Relaxed structures from a DFT study of ClF3 adsorbed on bare Cu2O(111)

They can include metastable forms and reference structures, such as a clean host or a free molecule. Learned potentials proposed many of the starting structures, and made any amorphous part.

A slab (ClCu64F3O32), relaxed in r2SCAN+rVV10 with the first 48 atoms held:
100
Lattice="11.9648 0 0 -5.9824 10.3618 0 0 0 30" pbc="T T F"
O 3.5 1.739 5
O 9.482 1.739 5
O 0.509 6.92 5
O 6.491 6.92 5
Cu -1.04 2.603 5.627
Cu 4.942 2.603 5.627
Cu -4.031 7.784 5.627
Cu 1.951 7.784 5.627
Cu 3.378 0.077 5.687
Cu 9.361 0.077 5.687
Cu 2.124 2.662 5.716
Cu 8.107 2.662 5.716
Cu 0.387 5.258 5.687
Cu 6.369 5.258 5.687
Cu -0.867 7.843 5.716
Cu 5.116 7.843 5.716
O 0.505 3.472 6.111
O 6.487 3.472 6.111
O -2.486 8.653 6.111
O 3.496 8.653 6.111
Cu -2.011 4.684 6.224
Cu 3.971 4.684 6.224
Cu -5.002 9.865 6.224
Cu 0.98 9.865 6.224
O -0.15 0.395 7.472
O 5.833 0.395 7.472
O -3.141 5.576 7.472
O 2.841 5.576 7.472
Cu 0.05 3.676 7.914
Cu 6.032 3.676 7.914
Cu -2.941 8.857 7.914
Cu 3.041 8.857 7.914
Cu 1.334 1.229 8.211
Cu 4.325 1.218 8.158
Cu 7.316 1.229 8.211
Cu 10.307 1.218 8.158
Cu -1.658 6.41 8.211
Cu 1.334 6.399 8.158
Cu 4.325 6.41 8.211
Cu 7.316 6.399 8.158
Cu 2.772 3.872 8.253
Cu 8.754 3.872 8.253
Cu -0.219 9.053 8.253
Cu 5.763 9.053 8.253
O 2.842 2.11 8.836
O 8.824 2.11 8.836
O -0.149 7.291 8.836
O 5.833 7.291 8.836
O -0.228 3.767 9.743
O 5.713 3.891 9.738
O -3.278 8.899 9.741
O 2.713 9.143 9.711
Cu 1.246 4.748 10.308
Cu 7.291 4.696 10.307
Cu -1.786 9.829 10.323
Cu 5.683 2.153 10.374
Cu 4.239 4.812 10.379
Cu -3.198 7.186 10.436
Cu 2.715 7.425 10.397
Cu 4.239 9.905 10.432
Cu 1.208 9.999 10.369
Cu -0.219 2.058 10.454
Cu -1.713 4.592 10.495
Cu -4.724 9.795 10.46
Cu 8.601 2.333 10.646
Cu 2.861 1.858 10.668
Cu -0.269 7.08 10.654
Cu 5.619 7.252 10.665
O 5.634 0.417 10.952
O 2.713 5.685 10.977
O 11.753 0.329 11.12
O 8.776 5.489 11.149
O 2.869 1.565 12.499
O 8.417 2.518 12.451
Cu 2.646 4.52 12.464
O -0.224 6.912 12.489
O 5.34 7.307 12.495
Cu 8.414 0.682 12.711
Cu 7.613 5.488 12.652
Cu 1.074 8.185 12.696
Cu 3.891 8.421 12.68
Cu 10.184 2.964 12.791
Cu -0.021 5.109 12.797
Cu -0.66 10.047 12.758
Cu 11.434 0.252 12.925
Cu 1.34 2.513 12.89
Cu -1.783 7.806 12.882
Cu 7.035 7.913 12.896
Cu -3.184 10.143 12.916
Cu 4.129 2.774 13.122
Cu 5.268 5.561 13.071
O 2.392 9.299 13.131
Cu 6.868 3.228 13.216
O -0.124 3.412 13.361
O -3.337 8.456 13.507
F 5.939 1.322 13.58
O 5.299 3.953 13.831
F 11.174 0.175 14.702
Cl 9.559 1.523 15.202
F 8.265 2.625 15.427

A slab (ClCu64F3O32), relaxed in r2SCAN+rVV10 with the first 48 atoms held:
100
Lattice="11.9648 0 0 -5.9824 10.3618 0 0 0 30" pbc="T T F"
O 3.5 1.739 5
O 9.482 1.739 5
O 0.509 6.92 5
O 6.491 6.92 5
Cu -1.04 2.603 5.627
Cu 4.942 2.603 5.627
Cu -4.031 7.784 5.627
Cu 1.951 7.784 5.627
Cu 3.378 0.077 5.687
Cu 9.361 0.077 5.687
Cu 2.124 2.662 5.716
Cu 8.107 2.662 5.716
Cu 0.387 5.258 5.687
Cu 6.369 5.258 5.687
Cu -0.867 7.843 5.716
Cu 5.116 7.843 5.716
O 0.505 3.472 6.111
O 6.487 3.472 6.111
O -2.486 8.653 6.111
O 3.496 8.653 6.111
Cu -2.011 4.684 6.224
Cu 3.971 4.684 6.224
Cu -5.002 9.865 6.224
Cu 0.98 9.865 6.224
O -0.15 0.395 7.472
O 5.833 0.395 7.472
O -3.141 5.576 7.472
O 2.841 5.576 7.472
Cu 0.05 3.676 7.914
Cu 6.032 3.676 7.914
Cu -2.941 8.857 7.914
Cu 3.041 8.857 7.914
Cu 1.334 1.229 8.211
Cu 4.325 1.218 8.158
Cu 7.316 1.229 8.211
Cu 10.307 1.218 8.158
Cu -1.658 6.41 8.211
Cu 1.334 6.399 8.158
Cu 4.325 6.41 8.211
Cu 7.316 6.399 8.158
Cu 2.772 3.872 8.253
Cu 8.754 3.872 8.253
Cu -0.219 9.053 8.253
Cu 5.763 9.053 8.253
O 2.842 2.11 8.836
O 8.824 2.11 8.836
O -0.149 7.291 8.836
O 5.833 7.291 8.836
O -0.241 3.823 9.744
O 5.748 3.759 9.738
O -3.255 8.977 9.734
O 2.75 8.963 9.743
Cu 7.243 4.739 10.258
Cu 1.224 9.863 10.297
Cu 4.261 9.889 10.303
Cu 5.74 2.04 10.438
Cu 4.262 4.606 10.428
Cu -1.712 4.733 10.406
Cu 1.264 4.669 10.428
Cu 2.786 7.24 10.424
Cu -3.238 7.263 10.446
Cu -4.722 9.897 10.392
Cu -0.221 2.113 10.46
Cu -1.76 9.819 10.45
Cu 8.786 1.788 10.659
Cu 2.738 1.982 10.654
Cu 5.783 6.999 10.671
Cu -0.141 7.247 10.672
O 5.727 0.316 11.104
O 11.718 0.379 11.076
O 2.789 5.507 11.084
O 8.739 5.534 11.087
Cu 8.375 4.158 12.343
Cu 5.536 9.406 12.413
O 8.88 1.298 12.469
O 2.641 1.859 12.472
O 5.846 6.513 12.478
O -0.135 7.211 12.521
Cu -0.278 5.388 12.706
Cu 0.485 9.912 12.68
Cu 2.603 0.039 12.766
Cu 4.322 2.525 12.845
Cu 10.183 2.557 12.765
Cu 1.108 2.82 12.849
Cu 7.24 7.684 12.808
Cu -1.749 8.068 12.76
Cu 5.952 4.718 12.903
Cu 2.637 5.213 12.888
Cu 7.331 2.145 12.99
Cu 4.396 7.441 13.125
Cu 2.981 9.931 13.093
O -0.451 3.668 13.179
Cu 1.488 7.776 13.161
O -3.339 8.696 13.323
O 5.894 3.04 13.556
O 3.039 8.321 13.895
F 2.44 4.86 14.638
F 1.041 1.267 15.077
Cl 1.69 2.84 15.065
F 2.152 2.477 16.881

A slab (ClCu64F3O32), relaxed in r2SCAN+rVV10 with the first 48 atoms held:
100
Lattice="11.9648 0 0 -5.9824 10.3618 0 0 0 30" pbc="T T F"
O 3.5 1.739 5
O 9.482 1.739 5
O 0.509 6.92 5
O 6.491 6.92 5
Cu -1.04 2.603 5.627
Cu 4.942 2.603 5.627
Cu -4.031 7.784 5.627
Cu 1.951 7.784 5.627
Cu 3.378 0.077 5.687
Cu 9.361 0.077 5.687
Cu 2.124 2.662 5.716
Cu 8.107 2.662 5.716
Cu 0.387 5.258 5.687
Cu 6.369 5.258 5.687
Cu -0.867 7.843 5.716
Cu 5.116 7.843 5.716
O 0.505 3.472 6.111
O 6.487 3.472 6.111
O -2.486 8.653 6.111
O 3.496 8.653 6.111
Cu -2.011 4.684 6.224
Cu 3.971 4.684 6.224
Cu -5.002 9.865 6.224
Cu 0.98 9.865 6.224
O -0.15 0.395 7.472
O 5.833 0.395 7.472
O -3.141 5.576 7.472
O 2.841 5.576 7.472
Cu 0.05 3.676 7.914
Cu 6.032 3.676 7.914
Cu -2.941 8.857 7.914
Cu 3.041 8.857 7.914
Cu 1.334 1.229 8.211
Cu 4.325 1.218 8.158
Cu 7.316 1.229 8.211
Cu 10.307 1.218 8.158
Cu -1.658 6.41 8.211
Cu 1.334 6.399 8.158
Cu 4.325 6.41 8.211
Cu 7.316 6.399 8.158
Cu 2.772 3.872 8.253
Cu 8.754 3.872 8.253
Cu -0.219 9.053 8.253
Cu 5.763 9.053 8.253
O 2.842 2.11 8.836
O 8.824 2.11 8.836
O -0.149 7.291 8.836
O 5.833 7.291 8.836
O -0.259 3.78 9.741
O 5.744 3.799 9.736
O 2.719 8.945 9.732
O -3.239 9.006 9.742
Cu -1.748 4.721 10.315
Cu 1.286 4.671 10.278
Cu 1.249 9.94 10.275
Cu -0.262 2.056 10.421
Cu 5.761 2.083 10.445
Cu 7.23 4.705 10.382
Cu 2.77 7.228 10.436
Cu -3.229 7.291 10.449
Cu 4.227 9.775 10.413
Cu -4.732 9.86 10.431
Cu -1.756 9.904 10.403
Cu 4.269 4.658 10.464
Cu 8.753 1.817 10.671
Cu 2.719 2.063 10.668
Cu -0.249 6.972 10.659
Cu 5.805 7.158 10.657
O 11.68 0.321 11.077
O 5.729 0.359 11.098
O 2.752 5.503 11.099
O 8.73 5.559 11.076
Cu 0.107 9.335 12.345
Cu 8.935 4.22 12.409
O 8.628 1.326 12.475
O 2.637 2.032 12.517
O -0.408 6.48 12.465
O 5.827 7.038 12.479
Cu 2.771 0.208 12.7
Cu 2.004 4.739 12.672
Cu 7.235 2.496 12.799
Cu 4.255 2.883 12.762
Cu 5.876 5.217 12.761
Cu -1.71 7.741 12.753
Cu 4.145 7.701 12.844
Cu 11.804 0.016 12.882
Cu -4.606 8 12.86
Cu 2.531 9.894 12.906
Cu 1.141 7.321 12.999
Cu 10.076 2.256 13.127
Cu -0.483 4.752 13.092
Cu 1.016 2.598 13.154
O -3.044 8.848 13.172
O 5.85 3.51 13.314
O 2.576 8.217 13.565
O -0.533 3.14 13.894
F 5.973 10.011 14.634
F 7.501 6.477 15.109
Cl 6.795 8.023 15.076
F 6.352 7.682 16.897

A slab (ClCu64F3O32), relaxed in r2SCAN+rVV10 with the first 48 atoms held:
100
Lattice="11.9648 0 0 -5.9824 10.3618 0 0 0 30" pbc="T T F"
O 3.5 1.739 5
O 9.482 1.739 5
O 0.509 6.92 5
O 6.491 6.92 5
Cu -1.04 2.603 5.627
Cu 4.942 2.603 5.627
Cu -4.031 7.784 5.627
Cu 1.951 7.784 5.627
Cu 3.378 0.077 5.687
Cu 9.361 0.077 5.687
Cu 2.124 2.662 5.716
Cu 8.107 2.662 5.716
Cu 0.387 5.258 5.687
Cu 6.369 5.258 5.687
Cu -0.867 7.843 5.716
Cu 5.116 7.843 5.716
O 0.505 3.472 6.111
O 6.487 3.472 6.111
O -2.486 8.653 6.111
O 3.496 8.653 6.111
Cu -2.011 4.684 6.224
Cu 3.971 4.684 6.224
Cu -5.002 9.865 6.224
Cu 0.98 9.865 6.224
O -0.15 0.395 7.472
O 5.833 0.395 7.472
O -3.141 5.576 7.472
O 2.841 5.576 7.472
Cu 0.05 3.676 7.914
Cu 6.032 3.676 7.914
Cu -2.941 8.857 7.914
Cu 3.041 8.857 7.914
Cu 1.334 1.229 8.211
Cu 4.325 1.218 8.158
Cu 7.316 1.229 8.211
Cu 10.307 1.218 8.158
Cu -1.658 6.41 8.211
Cu 1.334 6.399 8.158
Cu 4.325 6.41 8.211
Cu 7.316 6.399 8.158
Cu 2.772 3.872 8.253
Cu 8.754 3.872 8.253
Cu -0.219 9.053 8.253
Cu 5.763 9.053 8.253
O 2.842 2.11 8.836
O 8.824 2.11 8.836
O -0.149 7.291 8.836
O 5.833 7.291 8.836
O 5.712 3.81 9.729
O -0.209 3.867 9.745
O -3.195 8.966 9.746
O 2.726 9.07 9.72
Cu -1.755 4.699 10.328
Cu 1.303 4.784 10.311
Cu -0.199 2.131 10.377
Cu 7.211 4.647 10.448
Cu 4.268 4.736 10.424
Cu -3.227 7.24 10.411
Cu -1.724 9.849 10.438
Cu -4.673 9.853 10.416
Cu 1.247 9.897 10.435
Cu 4.235 9.897 10.383
Cu 5.728 2.116 10.476
Cu 2.782 7.375 10.459
Cu 2.716 2.017 10.676
Cu 8.901 2.292 10.659
Cu -0.019 7.166 10.673
Cu 5.792 7.216 10.668
O -0.219 0.381 10.965
O 5.737 0.379 11.101
O 8.713 5.519 11.075
O 2.787 5.642 11.059
O 2.626 1.805 12.504
O 8.987 2.443 12.49
Cu 2.424 4.531 12.535
O 0.17 7.098 12.516
O 5.763 7.211 12.503
Cu 7.267 3.041 12.737
Cu 5.665 5.398 12.726
Cu -2.207 5.518 12.659
Cu 4.348 8.335 12.749
Cu 2.843 0.002 12.826
Cu -0.006 0.48 12.773
Cu 8.966 0.641 12.8
Cu 4.161 2.778 12.819
Cu -4.559 7.965 12.768
Cu 1.527 8.302 12.78
Cu 5.755 0.041 12.899
Cu -1.455 7.89 12.855
Cu -1.454 3.204 13.192
O 5.66 3.678 13.204
Cu 0.121 5.399 13.229
O -3.004 8.637 13.325
O 2.936 9.292 13.272
Cu 1.314 2.731 13.492
O -0.013 3.832 14.078
F 0.518 0.927 14.421
F -0.276 10.166 14.684
Cl 4.166 1.21 15.228
F 2.924 2.366 15.5

A slab (ClCu64F3O32), relaxed in r2SCAN+rVV10 with the first 48 atoms held:
100
Lattice="11.9648 0 0 -5.9824 10.3618 0 0 0 30" pbc="T T F"
O 3.5 1.739 5
O 9.482 1.739 5
O 0.509 6.92 5
O 6.491 6.92 5
Cu -1.04 2.603 5.627
Cu 4.942 2.603 5.627
Cu -4.031 7.784 5.627
Cu 1.951 7.784 5.627
Cu 3.378 0.077 5.687
Cu 9.361 0.077 5.687
Cu 2.124 2.662 5.716
Cu 8.107 2.662 5.716
Cu 0.387 5.258 5.687
Cu 6.369 5.258 5.687
Cu -0.867 7.843 5.716
Cu 5.116 7.843 5.716
O 0.505 3.472 6.111
O 6.487 3.472 6.111
O -2.486 8.653 6.111
O 3.496 8.653 6.111
Cu -2.011 4.684 6.224
Cu 3.971 4.684 6.224
Cu -5.002 9.865 6.224
Cu 0.98 9.865 6.224
O -0.15 0.395 7.472
O 5.833 0.395 7.472
O -3.141 5.576 7.472
O 2.841 5.576 7.472
Cu 0.05 3.676 7.914
Cu 6.032 3.676 7.914
Cu -2.941 8.857 7.914
Cu 3.041 8.857 7.914
Cu 1.334 1.229 8.211
Cu 4.325 1.218 8.158
Cu 7.316 1.229 8.211
Cu 10.307 1.218 8.158
Cu -1.658 6.41 8.211
Cu 1.334 6.399 8.158
Cu 4.325 6.41 8.211
Cu 7.316 6.399 8.158
Cu 2.772 3.872 8.253
Cu 8.754 3.872 8.253
Cu -0.219 9.053 8.253
Cu 5.763 9.053 8.253
O 2.842 2.11 8.836
O 8.824 2.11 8.836
O -0.149 7.291 8.836
O 5.833 7.291 8.836
O 5.722 3.732 9.74
O -0.262 3.785 9.734
O -3.196 8.953 9.743
O 2.679 9.006 9.729
Cu 7.268 4.627 10.263
Cu 4.252 4.718 10.278
Cu -4.704 9.905 10.27
Cu -0.248 2.06 10.434
Cu 1.224 4.684 10.392
Cu -3.201 7.23 10.448
Cu 4.189 9.872 10.363
Cu 5.744 2.033 10.497
Cu -1.736 4.633 10.462
Cu 2.747 7.294 10.463
Cu -1.714 9.819 10.452
Cu 1.215 9.87 10.5
Cu 5.771 6.954 10.648
Cu 2.685 1.821 10.661
Cu 8.655 2.056 10.664
Cu -0.095 7.142 10.654
O 11.695 0.31 11.016
O 2.751 5.536 11.03
O 8.717 5.49 11.082
O 5.696 0.337 11.236
Cu 2.966 4.154 12.313
O 2.448 1.362 12.436
O 5.647 6.453 12.446
Cu 6.109 9.355 12.353
O 8.546 1.973 12.507
O 0.035 7.029 12.47
Cu 7.958 4.741 12.665
Cu -0.053 5.23 12.745
Cu 8.76 0.163 12.761
Cu 1.095 2.548 12.788
Cu 10.124 2.883 12.783
Cu -1.656 7.667 12.821
Cu 4.369 7.716 12.768
Cu 1.564 8.025 12.844
Cu 7.216 7.303 12.92
Cu -3.496 9.901 12.904
Cu 0.091 10.035 12.956
Cu 6.934 2.59 13.119
Cu 5.475 4.734 13.058
Cu 3.924 2.247 13.178
O -0.275 3.561 13.348
O 3.128 8.851 13.289
O -3.273 8.171 13.415
O 5.372 3.126 13.835
F 4.441 0.419 13.876
F 0.552 9.043 14.405
Cl 2.887 0.573 15.608
F 1.68 0.723 16.75

A slab (ClCu64F3O32), relaxed in r2SCAN+rVV10 with the first 48 atoms held:
100
Lattice="11.9648 0 0 -5.9824 10.3618 0 0 0 30" pbc="T T F"
O 3.5 1.739 5
O 9.482 1.739 5
O 0.509 6.92 5
O 6.491 6.92 5
Cu -1.04 2.603 5.627
Cu 4.942 2.603 5.627
Cu -4.031 7.784 5.627
Cu 1.951 7.784 5.627
Cu 3.378 0.077 5.687
Cu 9.361 0.077 5.687
Cu 2.124 2.662 5.716
Cu 8.107 2.662 5.716
Cu 0.387 5.258 5.687
Cu 6.369 5.258 5.687
Cu -0.867 7.843 5.716
Cu 5.116 7.843 5.716
O 0.505 3.472 6.111
O 6.487 3.472 6.111
O -2.486 8.653 6.111
O 3.496 8.653 6.111
Cu -2.011 4.684 6.224
Cu 3.971 4.684 6.224
Cu -5.002 9.865 6.224
Cu 0.98 9.865 6.224
O -0.15 0.395 7.472
O 5.833 0.395 7.472
O -3.141 5.576 7.472
O 2.841 5.576 7.472
Cu 0.05 3.676 7.914
Cu 6.032 3.676 7.914
Cu -2.941 8.857 7.914
Cu 3.041 8.857 7.914
Cu 1.334 1.229 8.211
Cu 4.325 1.218 8.158
Cu 7.316 1.229 8.211
Cu 10.307 1.218 8.158
Cu -1.658 6.41 8.211
Cu 1.334 6.399 8.158
Cu 4.325 6.41 8.211
Cu 7.316 6.399 8.158
Cu 2.772 3.872 8.253
Cu 8.754 3.872 8.253
Cu -0.219 9.053 8.253
Cu 5.763 9.053 8.253
O 2.842 2.11 8.836
O 8.824 2.11 8.836
O -0.149 7.291 8.836
O 5.833 7.291 8.836
O -0.295 3.796 9.733
O 5.751 3.829 9.735
O -3.236 8.857 9.749
O 2.745 8.983 9.74
Cu 1.246 4.701 10.258
Cu -4.67 9.903 10.301
Cu 1.229 9.899 10.296
Cu 4.25 9.887 10.347
Cu 5.745 2.094 10.42
Cu 4.275 4.718 10.425
Cu 2.759 7.271 10.443
Cu -1.774 9.801 10.38
Cu -0.28 2.09 10.463
Cu -1.775 4.63 10.467
Cu 7.235 4.675 10.477
Cu 8.711 1.769 10.631
Cu 2.714 1.883 10.645
Cu -0.222 6.978 10.649
Cu -3.201 7.176 10.566
Cu 5.822 7.155 10.689
O 5.684 0.348 11.018
O 2.733 5.533 11.046
O 11.748 0.346 11.059
O 8.738 5.449 11.255
Cu 5.891 9.23 12.206
O 8.481 1.396 12.403
O -0.217 6.487 12.432
Cu -0.013 9.412 12.387
O 2.644 1.661 12.472
Cu 2.218 4.483 12.545
O 5.833 7.201 12.579
Cu 7.036 2.551 12.681
Cu 4.107 2.745 12.693
Cu 5.718 5.34 12.721
Cu -3.152 10.251 12.848
Cu 10.002 2.35 12.941
Cu 8.662 4.547 12.902
Cu 2.457 10.005 12.927
Cu 1.077 2.429 12.986
Cu -0.258 4.74 13.001
Cu 1.211 7.456 13.042
Cu -1.548 7.649 12.975
Cu 4.12 7.748 13.037
O 5.612 3.593 13.126
Cu -4.42 7.814 13.163
O -0.447 3.067 13.621
O -2.879 8.671 13.599
O 2.585 8.38 13.706
F 8.032 6.092 14.069
F 8.551 3.357 14.285
Cl -1.959 6.026 15.18
F -0.389 5.983 15.806

A slab (ClCu64F3O32), relaxed in r2SCAN+rVV10 with the first 48 atoms held:
100
Lattice="11.9648 0 0 -5.9824 10.3618 0 0 0 30" pbc="T T F"
O 3.5 1.739 5
O 9.482 1.739 5
O 0.509 6.92 5
O 6.491 6.92 5
Cu -1.04 2.603 5.627
Cu 4.942 2.603 5.627
Cu -4.031 7.784 5.627
Cu 1.951 7.784 5.627
Cu 3.378 0.077 5.687
Cu 9.361 0.077 5.687
Cu 2.124 2.662 5.716
Cu 8.107 2.662 5.716
Cu 0.387 5.258 5.687
Cu 6.369 5.258 5.687
Cu -0.867 7.843 5.716
Cu 5.116 7.843 5.716
O 0.505 3.472 6.111
O 6.487 3.472 6.111
O -2.486 8.653 6.111
O 3.496 8.653 6.111
Cu -2.011 4.684 6.224
Cu 3.971 4.684 6.224
Cu -5.002 9.865 6.224
Cu 0.98 9.865 6.224
O -0.15 0.395 7.472
O 5.833 0.395 7.472
O -3.141 5.576 7.472
O 2.841 5.576 7.472
Cu 0.05 3.676 7.914
Cu 6.032 3.676 7.914
Cu -2.941 8.857 7.914
Cu 3.041 8.857 7.914
Cu 1.334 1.229 8.211
Cu 4.325 1.218 8.158
Cu 7.316 1.229 8.211
Cu 10.307 1.218 8.158
Cu -1.658 6.41 8.211
Cu 1.334 6.399 8.158
Cu 4.325 6.41 8.211
Cu 7.316 6.399 8.158
Cu 2.772 3.872 8.253
Cu 8.754 3.872 8.253
Cu -0.219 9.053 8.253
Cu 5.763 9.053 8.253
O 2.842 2.11 8.836
O 8.824 2.11 8.836
O -0.149 7.291 8.836
O 5.833 7.291 8.836
O -0.204 3.933 9.736
O 5.681 3.851 9.717
O -3.226 9.049 9.747
O 2.803 8.97 9.748
Cu -1.78 4.737 10.297
Cu 5.761 2.143 10.394
Cu -0.184 2.189 10.359
Cu 4.22 4.712 10.446
Cu 7.19 4.679 10.413
Cu -3.272 7.327 10.426
Cu -4.709 9.919 10.419
Cu -1.694 9.895 10.362
Cu 1.353 9.869 10.424
Cu 4.277 9.861 10.419
Cu 1.296 4.739 10.461
Cu 2.814 7.279 10.507
Cu 9.024 2.274 10.645
Cu 2.719 2.012 10.674
Cu 5.695 7.209 10.661
Cu -0.125 7.492 10.668
O 5.826 0.397 10.968
O -0.237 0.454 11
O 8.674 5.58 11.019
O 2.77 5.567 11.189
O 2.628 1.987 12.496
O 9.205 2.523 12.455
Cu -2.108 5.902 12.462
O 5.624 7.106 12.487
O -0.075 7.816 12.481
Cu 7.459 3.033 12.646
Cu 5.356 0.486 12.726
Cu 0.051 0.558 12.804
Cu 5.693 5.297 12.751
Cu 7.185 7.982 12.842
Cu 9.215 0.75 12.887
Cu 4.249 2.829 12.9
Cu -1.333 3.557 12.943
Cu -1.778 8.32 12.887
Cu 4.304 8.312 12.863
Cu 1.481 8.734 12.904
Cu 3.019 5.079 13.009
Cu 1.336 3.173 13.124
Cu 0.099 6.067 13.125
Cu 2.529 0.249 13.213
O 5.874 3.577 13.211
O 3.048 9.444 13.436
F 2.025 6.738 13.541
O -3.365 8.814 13.505
O 0.073 4.351 13.692
F 4.457 0.601 14.269
F 0.713 0.85 14.435
Cl 3.207 4.088 14.891

A slab (ClCu64F3O32), relaxed in r2SCAN+rVV10 with the first 48 atoms held:
100
Lattice="11.9648 0 0 -5.9824 10.3618 0 0 0 30" pbc="T T F"
O 3.5 1.739 5
O 9.482 1.739 5
O 0.509 6.92 5
O 6.491 6.92 5
Cu -1.04 2.603 5.627
Cu 4.942 2.603 5.627
Cu -4.031 7.784 5.627
Cu 1.951 7.784 5.627
Cu 3.378 0.077 5.687
Cu 9.361 0.077 5.687
Cu 2.124 2.662 5.716
Cu 8.107 2.662 5.716
Cu 0.387 5.258 5.687
Cu 6.369 5.258 5.687
Cu -0.867 7.843 5.716
Cu 5.116 7.843 5.716
O 0.505 3.472 6.111
O 6.487 3.472 6.111
O -2.486 8.653 6.111
O 3.496 8.653 6.111
Cu -2.011 4.684 6.224
Cu 3.971 4.684 6.224
Cu -5.002 9.865 6.224
Cu 0.98 9.865 6.224
O -0.15 0.395 7.472
O 5.833 0.395 7.472
O -3.141 5.576 7.472
O 2.841 5.576 7.472
Cu 0.05 3.676 7.914
Cu 6.032 3.676 7.914
Cu -2.941 8.857 7.914
Cu 3.041 8.857 7.914
Cu 1.334 1.229 8.211
Cu 4.325 1.218 8.158
Cu 7.316 1.229 8.211
Cu 10.307 1.218 8.158
Cu -1.658 6.41 8.211
Cu 1.334 6.399 8.158
Cu 4.325 6.41 8.211
Cu 7.316 6.399 8.158
Cu 2.772 3.872 8.253
Cu 8.754 3.872 8.253
Cu -0.219 9.053 8.253
Cu 5.763 9.053 8.253
O 2.842 2.11 8.836
O 8.824 2.11 8.836
O -0.149 7.291 8.836
O 5.833 7.291 8.836
O 5.636 3.856 9.713
O -0.209 3.955 9.739
O 2.822 8.981 9.749
O -3.202 9.069 9.743
Cu -0.213 2.204 10.328
Cu -1.775 4.756 10.333
Cu 5.783 2.148 10.38
Cu 7.137 4.692 10.42
Cu -3.285 7.328 10.369
Cu -4.665 9.95 10.442
Cu -1.674 9.909 10.366
Cu 1.374 9.864 10.445
Cu 4.306 9.869 10.399
Cu 4.189 4.707 10.493
Cu 1.287 4.772 10.457
Cu 2.81 7.298 10.518
Cu 8.938 2.36 10.643
Cu 2.632 2.216 10.673
Cu 5.763 7.232 10.664
Cu -0.123 7.495 10.665
O 5.854 0.403 10.966
O -0.215 0.471 10.977
O 8.646 5.583 10.976
O 2.746 5.597 11.223
O 2.443 2.256 12.5
O 9.064 2.611 12.455
Cu -2.263 6.069 12.462
O 5.757 7.187 12.494
O -0.055 7.879 12.461
Cu 5.303 0.665 12.679
Cu 7.314 3.103 12.689
Cu 9.147 0.823 12.809
Cu -0.061 0.854 12.758
Cu 5.696 5.388 12.78
Cu -4.666 8.117 12.792
Cu 4.424 8.393 12.805
Cu 1.577 8.692 12.814
Cu 2.522 0.451 12.899
Cu -1.734 8.476 12.857
Cu 4.12 2.975 12.978
Cu -1.511 3.676 13.018
Cu 2.944 5.187 13.066
Cu -0.04 6.168 13.195
O 5.756 3.688 13.32
O 3.114 9.491 13.319
O -3.316 9.092 13.41
Cu 1.182 3.35 13.469
F 2.044 6.876 13.608
O -0.187 4.513 13.88
F 4.479 1.114 14.204
F 0.268 1.616 14.346
Cl 2.9 4.174 14.964

A slab (ClCu64F3O32, net moment 2 μB), relaxed in r2SCAN+rVV10 with the first 48 atoms held:
100
Lattice="11.9648 0 0 -5.9824 10.3618 0 0 0 30" pbc="T T F"
O 3.5 1.739 5
O 9.482 1.739 5
O 0.509 6.92 5
O 6.491 6.92 5
Cu -1.04 2.603 5.627
Cu 4.942 2.603 5.627
Cu -4.031 7.784 5.627
Cu 1.951 7.784 5.627
Cu 3.378 0.077 5.687
Cu 9.361 0.077 5.687
Cu 2.124 2.662 5.716
Cu 8.107 2.662 5.716
Cu 0.387 5.258 5.687
Cu 6.369 5.258 5.687
Cu -0.867 7.843 5.716
Cu 5.116 7.843 5.716
O 0.505 3.472 6.111
O 6.487 3.472 6.111
O -2.486 8.653 6.111
O 3.496 8.653 6.111
Cu -2.011 4.684 6.224
Cu 3.971 4.684 6.224
Cu -5.002 9.865 6.224
Cu 0.98 9.865 6.224
O -0.15 0.395 7.472
O 5.833 0.395 7.472
O -3.141 5.576 7.472
O 2.841 5.576 7.472
Cu 0.05 3.676 7.914
Cu 6.032 3.676 7.914
Cu -2.941 8.857 7.914
Cu 3.041 8.857 7.914
Cu 1.334 1.229 8.211
Cu 4.325 1.218 8.158
Cu 7.316 1.229 8.211
Cu 10.307 1.218 8.158
Cu -1.658 6.41 8.211
Cu 1.334 6.399 8.158
Cu 4.325 6.41 8.211
Cu 7.316 6.399 8.158
Cu 2.772 3.872 8.253
Cu 8.754 3.872 8.253
Cu -0.219 9.053 8.253
Cu 5.763 9.053 8.253
O 2.842 2.11 8.836
O 8.824 2.11 8.836
O -0.149 7.291 8.836
O 5.833 7.291 8.836
O 5.699 3.812 9.727
O -0.212 3.867 9.745
O -3.188 8.964 9.748
O 2.713 9.061 9.72
Cu -1.764 4.697 10.322
Cu 1.296 4.793 10.305
Cu -0.209 2.128 10.373
Cu 7.196 4.648 10.444
Cu 4.261 4.735 10.435
Cu -3.234 7.243 10.424
Cu -4.67 9.852 10.406
Cu -1.724 9.852 10.446
Cu 1.241 9.894 10.446
Cu 4.223 9.885 10.385
Cu 5.732 2.118 10.473
Cu 2.769 7.372 10.474
Cu 2.722 1.991 10.675
Cu 8.868 2.277 10.663
Cu -0.033 7.171 10.672
Cu 5.771 7.245 10.664
O 11.74 0.372 10.946
O 5.734 0.385 11.112
O 8.7 5.515 11.066
O 2.78 5.637 11.074
O 2.661 1.766 12.506
O 8.926 2.449 12.495
Cu 2.404 4.489 12.516
O 0.149 7.069 12.513
O 5.721 7.256 12.498
Cu 7.219 3.095 12.739
Cu 5.622 5.44 12.731
Cu -2.238 5.49 12.663
Cu 4.296 8.375 12.746
Cu -0.004 0.439 12.756
Cu 8.888 0.647 12.811
Cu 4.17 2.783 12.819
Cu -4.59 7.989 12.775
Cu 1.493 8.286 12.798
Cu 5.727 0.036 12.909
Cu -1.481 7.842 12.88
Cu -3.087 10.326 12.859
Cu -1.483 3.175 13.164
Cu 0.105 5.362 13.207
O 5.624 3.732 13.258
O 2.875 9.302 13.308
O -3.02 8.597 13.37
Cu 1.318 2.678 13.462
O -0.019 3.777 14.029
F 0.561 0.881 14.395
F -0.315 10.16 14.696
Cl 4.133 1.205 15.238
F 2.895 2.366 15.507
